DFT results

Within transition-state theory on optB88-vdW//r²SCAN+rVV10, the reaction C4H4N* + H2O → pyrrole + OH* at a full inhibitor layer of pyrrole (bound by pyrrole → C4H4N* + ½ H2; 4.7 per nm²) on clean (110) facet of W (1.48 nm² cell, gas at 10 Pa) (remark: r2SCAN+rVV10 missed its lab check on layers' densities and losses) is found to have an activation energy of the reaction from the adsorbed state, from the local Arrhenius slope at 250 °C of 0.70 eV, a log10 of the rate constant from the adsorbed state in s⁻¹ at 250 °C of 4.2, a log10 of the reverse rate constant in s⁻¹ at 250 °C of 0.5, an EA (Arrhenius) for volatile product desorption at 250 °C of 1.00 eV, a log10 k in s⁻¹ for the product desorption step at 250 °C of 9.7 and a log10 of the reaction probability at 250 °C of -7.4.
The reaction [C7H5O2]* + HfCl4 → Cl* + [C7H5O2]HfCl3* at a full inhibitor layer of benzoic acid (bound by PhCOOH + OH* → C7H5O2* + H2O; 5.0 per nm²) on a-HfO2 with an OH site density of 6.7 sites/nm² (1.19 nm² cell, gas at 10 Pa) was studied in transition-state theory on ωB97M-V//r²SCAN+rVV10 (remark: not checked against measurements; from a constrained structure, not a true saddle; one patch of a glass that a learned potential made; with estimated vibrations), where its activation energy of the reaction from the adsorbed state, from the local Arrhenius slope at 250 °C equals 3.21 eV, its log10 of the rate constant from the adsorbed state in s⁻¹ at 250 °C equals -19.5 and its log10 of the reaction probability at 250 °C equals -32.3.
Within transition-state theory on HSE06-D3(BJ)//r²SCAN+rVV10, the reaction O-H* + MoO2(acac)2 → O-MoO2(acac)* + Hacac (MoO2(acac)2 = bis(acetylacetonato)dioxomolybdenum) on hydroxylated m-ZrO2(-111), bridging OH coverage 4.5 nm⁻² (1.33 nm² cell, gas at 10 Pa) (remark: r2SCAN+rVV10 missed its lab check on sticking probabilities; includes a rearrangement of the surface; with estimated vibrations) is found to have an activation energy of the reaction from the adsorbed state, from the local Arrhenius slope at 250 °C of 0.83 eV and a log10 of the rate constant from the adsorbed state in s⁻¹ at 250 °C of 6.3.
The reaction MoF6 → MoF4* + F* + F* at a full inhibitor layer of butanal (bound by butanal → C4H7O* + ½ H2; 5.9 per nm²) on clean (110) facet of Mo (1.54 nm² cell, gas at 10 Pa) was studied in transition-state theory on optB88-vdW//r²SCAN+rVV10 (remark: not checked against measurements; each molecule is taken to wait as the bound ion; from a constrained structure, not a true saddle; the adsorbed precursor is ionized, so this holds only at about one per cell; the inhibitors move aside, over an unknown barrier; the top may be a constrained point on the way into the layer; with estimated vibrations), where its activation energy of the reaction from the adsorbed state, from the local Arrhenius slope at 400 °C equals 1.99 eV and its log10 of the rate constant from the adsorbed state in s⁻¹ at 400 °C equals -2.7.
Within transition-state theory on rev-vdW-DF2//r²SCAN+rVV10, the reaction SiH(NMe2)3 → Si(NMe2)3* + H* (SiH(NMe2)3 = tris(dimethylamino)silane) at a full inhibitor layer of butanethiol (bound by BuSH → C4H9S* + ½ H2; 6.1 per nm²) on clean (111) facet of Cu (1.48 nm² cell, gas at 10 Pa) (remark: not checked against measurements; a structure isn't fully relaxed; a surface atom is drawn up, over an unknown barrier; from a constrained structure, not a true saddle; its electronic state is in doubt; with estimated vibrations) is found to have an activation energy of the reaction from the adsorbed state, from the local Arrhenius slope at 250 °C of 3.72 eV, a log10 of the rate constant from the adsorbed state in s⁻¹ at 250 °C of -23.7 and a log10 of the reaction probability at 250 °C of -39.2.
The reaction HfCl4 → HfCl3* + Cl* at a full inhibitor layer of ethanol (bound by EtOH → C2H5O* + ½ H2; 7.8 per nm²) on bare cubic TaN(100), distorted (1.54 nm² cell, gas at 10 Pa) was studied in transition-state theory on optB88-vdW//r²SCAN+rVV10 (remark: not checked against measurements; from a constrained structure, not a true saddle; its electronic state is in doubt; the ideal slab's distortion is peculiar to this cell; with estimated vibrations), where its activation energy of the reaction from the adsorbed state, from the local Arrhenius slope at 250 °C equals 3.70 eV, its log10 of the rate constant from the adsorbed state in s⁻¹ at 250 °C equals -24.0 and its log10 of the reaction probability at 250 °C equals -37.0.
Within transition-state theory on r²SCAN+rVV10, the reaction Mo(MeCp)(CO)2(NO) → O* + C8H7MoNO2* (Mo(MeCp)(CO)2(NO) = dicarbonyl(methylcyclopentadienyl)(nitrosyl)molybdenum) at a full inhibitor layer of acetylacetone (enol) (bound by Hacac → C5H7O2* + ½ H2; 3.4 per nm²), less one molecule per cell, on bare (100) face of TiN (1.78 nm² cell, gas at 10 Pa) (remark: not checked against measurements; from a constrained structure, not a true saddle; the rate leaves out the wait in a deeper state, so may be far too fast; the top may be a constrained point on the way into the layer; with estimated vibrations) is found to have an activation energy of the reaction from the adsorbed state, from the local Arrhenius slope at 250 °C of 0.38 eV.
Within transition-state theory on rev-vdW-DF2//r²SCAN+rVV10, the reaction Hf(NMe2)4 → C8H23HfN4* + H* (by C-H scission; Hf(NMe2)4 = tetrakis(dimethylamido)hafnium) at a full inhibitor layer of (diethylamino)trimethylsilane (bound by SiMe3(NEt2) → SiC7H18N* + ½ H2; 1.9 per nm²), less one molecule per cell, on clean (0001) facet of Ru (1.57 nm² cell, gas at 10 Pa) (remark: not checked against measurements; an unconfirmed saddle; with estimated vibrations) is found to have an activation energy of the reaction from the adsorbed state, from the local Arrhenius slope at 250 °C of 0.36 eV, a log10 of the rate constant from the adsorbed state in s⁻¹ at 250 °C of 9.6, a log10 of the reverse rate constant in s⁻¹ at 250 °C of 4.8 and a log10 of the reaction probability at 250 °C of 0.0.
The reaction O-H* + Mo(MeCp)(CO)2(NO) → O-Mo(CO)2(NO)* + MeCpH (Mo(MeCp)(CO)2(NO) = dicarbonyl(methylcyclopentadienyl)(nitrosyl)molybdenum) on OH-terminated a-WO3 (4.1 OH/nm²) as a model for tungsten native oxide (1.46 nm² cell, gas at 10 Pa) was studied in transition-state theory on optB88-vdW//r²SCAN+rVV10 (remark: r2SCAN+rVV10 missed its lab check on sticking probabilities; a lower path may exist; one patch of a glass that a learned potential made), where its activation energy of the reaction from the adsorbed state, from the local Arrhenius slope at 250 °C equals 0.73 eV, its log10 of the rate constant from the adsorbed state in s⁻¹ at 250 °C equals 5.6, its log10 of the reverse rate constant in s⁻¹ at 250 °C equals 8.2 and its log10 of the reaction probability at 250 °C equals -3.9.
The reaction O-H* + Ir(MeCp)(chd) → O-Ir(chd)* + MeCpH (Ir(MeCp)(chd) = (1,3-cyclohexadiene)(methylcyclopentadienyl)iridium) at a full inhibitor layer of (dimethylamino)trimethylsilane (bound by SiMe3(NMe2) + H* → SiC3H9* + C2H7N; 2.8 per nm²) on a-SiO2 with an OH site density of 4.1 sites/nm² (1.45 nm² cell, gas at 10 Pa) was studied in transition-state theory on ωB97M-V//r²SCAN+rVV10 (remark: not checked against measurements; from a constrained structure, not a true saddle; one patch of a glass that a learned potential made; the slab has a lower form; with estimated vibrations), where its activation energy of the reaction from the adsorbed state, from the local Arrhenius slope at 250 °C equals 3.92 eV, its log10 of the rate constant from the adsorbed state in s⁻¹ at 250 °C equals -24.3 and its log10 of the reaction probability at 250 °C equals -36.3.
Within transition-state theory on rev-vdW-DF2//r²SCAN+rVV10, the reaction Si-H* + HfCp(NMe2)3 → Si-Hf(C5H5)(NMe2)2* + HNMe2 (HfCp(NMe2)3 = (cyclopentadienyl)tris(dimethylamido)hafnium) on 4H-SiC(0001), with one H on each top Si atom (0.98 nm² cell, gas at 10 Pa) (remark: this method missed its lab check on sticking probabilities; from a constrained structure, not a true saddle; on the hexagonally stacked one of this polytype's two terraces; with estimated vibrations) is found to have an activation energy of the reaction from the adsorbed state, from the local Arrhenius slope at 250 °C of 1.78 eV, a log10 of the rate constant from the adsorbed state in s⁻¹ at 250 °C of -6.7 and a log10 of the reaction probability at 250 °C of -20.8.
The reaction Ge-H* + Ru(tmm)(CO)3 → Ge-Ru(CO)3(tmm·H)* (Ru(tmm)(CO)3 = tricarbonyl(trimethylenemethane)ruthenium) at a full inhibitor layer of (dimethylamino)trimethylsilane (bound by SiMe3(NMe2) + H* → SiC3H9* + C2H7N; 3.3 per nm²) on Si0.5Ge0.5(100), with OH on each dimer's Si and H on its Ge, on alternate sides of the row (1.22 nm² cell, gas at 10 Pa) was studied in transition-state theory on rev-vdW-DF2//r²SCAN+rVV10 (remark: not checked against measurements; a structure isn't fully relaxed; from a constrained structure, not a true saddle; one random arrangement of the alloy; with estimated vibrations), where its activation energy of the reaction from the adsorbed state, from the local Arrhenius slope at 250 °C equals 4.69 eV, its log10 of the rate constant from the adsorbed state in s⁻¹ at 250 °C equals -32.4 and its log10 of the reaction probability at 250 °C equals -47.1.
The reaction Ru(cymene)(chd·H)* + H2 → RuH(cymene)* + chd·H2 on Ru(cymene)(chd)-dosed a-Ta2O5, 4.7 OH/nm², i.e. O-H* + Ru(cymene)(chd) → O-Ru(cymene)(chd·H)* (1.27 nm² cell, gas at 10 Pa) was studied in transition-state theory on optB88-vdW//r²SCAN+rVV10 (remark: not checked against measurements; a higher saddle may lie on the way; a lower path may exist; one patch of a glass that a learned potential made; other bonds change too; the saddle may be that of another motion; the slab has a lower form), where its activation energy of the reaction from the adsorbed state, from the local Arrhenius slope at 250 °C equals 1.07 eV, its log10 of the rate constant from the adsorbed state in s⁻¹ at 250 °C equals 1.5, its log10 of the reverse rate constant in s⁻¹ at 250 °C equals 8.3 and its log10 of the reaction probability at 250 °C equals -11.4.
The reaction MoO2Cl2 → MoO2Cl* + Cl* at a full inhibitor layer of butylphosphonic acid (bound by BuPO3H2 → PC4H10O3* + ½ H2; 4.8 per nm²), less one molecule per cell, on bare Pt(111) (1.67 nm² cell, gas at 10 Pa) was studied in transition-state theory on optB88-vdW//r²SCAN+rVV10 (remark: not checked against measurements; an unconfirmed saddle; the reference layer relaxed to a lower form; with estimated vibrations), where its activation energy of the reaction from the adsorbed state, from the local Arrhenius slope at 400 °C equals 0.90 eV, its log10 of the rate constant from the adsorbed state in s⁻¹ at 400 °C equals 6.5, its log10 of the reverse rate constant in s⁻¹ at 400 °C equals 10.7 and its log10 of the forward rate per site in s⁻¹ at 400 °C, ignoring the reverse reaction equals 4.2.
Within transition-state theory on HSE06-D3(BJ)//r²SCAN+rVV10, the reaction Si-H* + Ru(acac)2(CO)2 → Si-Ru(acac)(CO)2* + Hacac (Ru(acac)2(CO)2 = bis(acetylacetonato)dicarbonylruthenium) on Si(100)-(2×1) with H-Si-Si-H surface dimers (one H per dimer atom) (2.36 nm² cell, gas at 10 Pa) (remark: r2SCAN+rVV10 missed its lab check on sticking probabilities; the saddle may be that of another motion) is found to have an activation energy of the reaction from the adsorbed state, from the local Arrhenius slope at 250 °C of 1.52 eV, a log10 of the rate constant from the adsorbed state in s⁻¹ at 250 °C of -1.8, a log10 of the reverse rate constant in s⁻¹ at 250 °C of -2.5 and a log10 of the reaction probability at 250 °C of -14.6.
The reaction O-H* + MoO2Cl2 → O-MoO2Cl* + HCl at a full inhibitor layer of (dimethylamino)dimethyl(3,3,3-trifluoropropyl)silane (bound by SiMe2(C2H4CF3)(NMe2) + H* → SiC5H10F3* + C2H7N; 1.8 per nm²) on a-Al2O3 with an OH site density of 7.2 sites/nm² (1.11 nm² cell, gas at 10 Pa) was studied in transition-state theory on rev-vdW-DF2//r²SCAN+rVV10 (remark: not checked against measurements; from a constrained structure, not a true saddle; one patch of a glass that a learned potential made; the slab has a lower form; with estimated vibrations), where its activation energy of the reaction from the adsorbed state, from the local Arrhenius slope at 400 °C equals 0.90 eV, its log10 of the rate constant from the adsorbed state in s⁻¹ at 400 °C equals 3.8 and its log10 of the reaction probability at 400 °C equals -11.0.
Within transition-state theory on rev-vdW-DF2//r²SCAN+rVV10, the reaction CoCp(CO)2 → Co(C5H5)(CO)* + CO* (CoCp(CO)2 = dicarbonyl(cyclopentadienyl)cobalt) at a full inhibitor layer of acetylacetone (enol) (bound by Hacac → C5H7O2* + ½ H2; 2.7 per nm²) on clean (0001) facet of Co (1.47 nm² cell, gas at 10 Pa) (remark: not checked against measurements; from a constrained structure, not a true saddle; the inhibitors move aside, over an unknown barrier; the top may be a constrained point on the way into the layer; with estimated vibrations) is found to have an activation energy of the reaction from the adsorbed state, from the local Arrhenius slope at 250 °C of 1.47 eV, a log10 of the rate constant from the adsorbed state in s⁻¹ at 250 °C of -2.5, a log10 of the reverse rate constant in s⁻¹ at 250 °C of -7.6 and a log10 of the reaction probability at 250 °C of -16.2.
Within transition-state theory on rev-vdW-DF2//r²SCAN+rVV10, the reaction Hf(NMe2)4 → Hf(NMe2)3* + NMe2* (with further changes of bonds; Hf(NMe2)4 = tetrakis(dimethylamido)hafnium) on adsorbate-free (010) face of NiSi (Miller indices referred to the Pnma cell with b shortest) (1.13 nm² cell, gas at 10 Pa) (remark: this method missed its lab check on sticking probabilities; a lower path may exist; crowded by its periodic images; other bonds change too; the slab has a lower form) is found to have an activation energy of the reaction from the adsorbed state, from the local Arrhenius slope at 250 °C of 0.99 eV, a log10 of the rate constant from the adsorbed state in s⁻¹ at 250 °C of 4.1, a log10 of the reverse rate constant in s⁻¹ at 250 °C of 1.5 and a log10 of the forward rate per site in s⁻¹ at 250 °C, ignoring the reverse reaction of 3.8.
Within transition-state theory on HSE06-D3(BJ)//r²SCAN+rVV10, the reaction O-H* + Mo(NtBu)2(NMe2)2 → O-Mo(NtBu)2(NMe2)* + HNMe2 (Mo(NtBu)2(NMe2)2 = bis(tert-butylimido)bis(dimethylamido)molybdenum) on wurtzite-structure (B4) CoO(0001) with 5.7 bridging OH per nm², standing in for the native oxide of cobalt (1.40 nm² cell, gas at 10 Pa) (remark: r2SCAN+rVV10 missed its lab check on sticking probabilities) is found to have an activation energy of the reaction from the adsorbed state, from the local Arrhenius slope at 250 °C of 0.03 eV, a log10 of the rate constant from the adsorbed state in s⁻¹ at 250 °C of 12.6, a log10 of the reverse rate constant in s⁻¹ at 250 °C of 6.1 and a log10 of the reaction probability at 250 °C of 0.0.
The reaction Ru(EtCp)2 → Ru(EtCp)* + EtCp* (Ru(EtCp)2 = bis(ethylcyclopentadienyl)ruthenium) on clean (111) facet of Ir (1.02 nm² cell, gas at 10 Pa) was studied in transition-state theory on rev-vdW-DF2//r²SCAN+rVV10 (remark: this method missed its lab check on sticking probabilities; a higher saddle may lie on the way; crowded by its periodic images; the adsorbed molecule has a nearly broken bond), where its activation energy of the reaction from the adsorbed state, from the local Arrhenius slope at 250 °C equals 0.54 eV and its log10 of the rate constant from the adsorbed state in s⁻¹ at 250 °C equals 8.6.
The reaction Ru(chd)(CO)3 → Ru(chd)(CO)2* + CO (Ru(chd)(CO)3 = tricarbonyl(1,3-cyclohexadiene)ruthenium) on disordered RuO2/Ru(0001) with 3.8 OH nm⁻², a stand-in for ruthenium's native oxide (1.57 nm² cell, gas at 10 Pa) was studied in transition-state theory on optB88-vdW//r²SCAN+rVV10 (remark: r2SCAN+rVV10 missed its lab check on sticking probabilities; a lower, reacted state exists; a structure isn't fully relaxed; its electronic state is in doubt; one patch of a glass that a learned potential made; other bonds change too; with estimated vibrations), where its activation energy of the reaction from the adsorbed state, from the local Arrhenius slope at 250 °C equals 0.87 eV, its log10 of the rate constant from the adsorbed state in s⁻¹ at 250 °C equals 3.6, its log10 of the reverse rate constant in s⁻¹ at 250 °C equals 11.5 and its log10 of the reaction probability at 250 °C equals -5.1.
The reaction N-H* + Ru(acac)2(CO)2 → N-Ru(acac)(CO)2* + Hacac (Ru(acac)2(CO)2 = bis(acetylacetonato)dicarbonylruthenium) on a-Si3N4 with 4.3 NH2/nm² and 4.3 NH/nm² (2.33 nm² cell, gas at 10 Pa) was studied in transition-state theory on rev-vdW-DF2//r²SCAN+rVV10 (remark: this method missed its lab check on sticking probabilities; its edge-sharing tetrahedra may be unusually reactive; one patch of a glass that a learned potential made; the saddle may be that of another motion; the slab has a lower form), where its activation energy of the reaction from the adsorbed state, from the local Arrhenius slope at 250 °C equals 1.32 eV, its log10 of the rate constant from the adsorbed state in s⁻¹ at 250 °C equals -0.2, its log10 of the reverse rate constant in s⁻¹ at 250 °C equals 10.7 and its log10 of the reaction probability at 250 °C equals -12.5.
The reaction Ru(EtCp)2 → C14H17Ru* + H* (by C-H scission; Ru(EtCp)2 = bis(ethylcyclopentadienyl)ruthenium) at a full inhibitor layer of aniline (bound by aniline → C6H6N* + ½ H2; 3.0 per nm²), less one molecule per cell, on clean (111) facet of Rh (0.99 nm² cell, gas at 10 Pa) was studied in transition-state theory on r²SCAN+rVV10 (remark: not checked against measurements; r2SCAN+rVV10's magnetism here may be an artefact; with estimated vibrations), where its activation energy of the reaction from the adsorbed state, from the local Arrhenius slope at 250 °C equals 0.21 eV, its log10 of the prefactor of the reaction from the adsorbed state in s⁻¹ at 250 °C equals 13.0, its log10 of the rate constant from the adsorbed state in s⁻¹ at 250 °C equals 11.0, its log10 of the reverse rate constant in s⁻¹ at 250 °C equals 7.4 and its log10 of the reaction probability at 250 °C equals 0.0.
Within transition-state theory on r²SCAN+rVV10, the reaction C5H7O2* + H2O → Hacac + OH* at a full inhibitor layer of acetylacetone (enol) (bound by Hacac → C5H7O2* + H*; 2.6 per nm²) on clean (001) surface of C54-TiSi2 (1.57 nm² cell, gas at 10 Pa) (remark: this method missed its lab check on layers' densities and losses; includes a rearrangement of the surface; the slab has a lower form) is found to have an activation energy of the reaction from the adsorbed state, from the local Arrhenius slope at 250 °C of 0.62 eV, a log10 of the prefactor of the reaction from the adsorbed state in s⁻¹ at 250 °C of 13.9 and a log10 of the rate constant from the adsorbed state in s⁻¹ at 250 °C of 8.0.